First-principles data

Task: estimate the r2SCAN+rVV10 result for a free-standing (100) slab of tetragonal (P42/nmc) Hf$_{0.5}$Zr$_{0.5}$O$_2$ with 8 cation layers (hkl relative to a 3.6 Å × 3.6 Å × 5.2 Å cell, alternating Hf and Zr cation planes, each surface covered with 2 H$_2$O per 37 Å² cell) (remark: the same calculation in HSE06 missed its lab check; sensitive to the arrangement of H; the k-mesh can miss a band edge).
Answer: IE from the bulk valence band edge (two-face mean) 5.61 eV

Task: estimate the r2SCAN+rVV10 result for a slab model of the monoclinic HfO$_2$ (111) surface (P21/c, free-standing, 2 cation layers) (bare surfaces) (remark: not checked against measurements; the k-mesh can miss a band edge).
Answer: mean ionization potential (IP) of the top and bottom surfaces 7.18 eV, average electron affinity (EA) of the top and bottom surfaces 2.49 eV and calculated energy gap (counting any surface states) 4.69 eV

Q: What does r2SCAN+rVV10 give for a free-standing (211) slab of antipolar orthorhombic (Pbca) ZrO$_2$ with 3 cation layers (indices defined for lattice constants 10.1, 5.3, 5.1 Å, nothing adsorbed) (remark: the same calculation in HSE06 missed its lab check; the k-mesh can miss a band edge)?
A: The IE from the bulk valence band edge (two-face mean) is 7.42 eV.

Q: What does r2SCAN+rVV10 give for a free-standing rutile (P42/mnm) TiO$_2$(110) slab with 2 cation layers (bare surfaces) (remark: the same calculation in HSE06 missed its lab check; the k-mesh can miss a band edge)?
A: The IE from the bulk valence band edge (two-face mean) is 7.13 eV.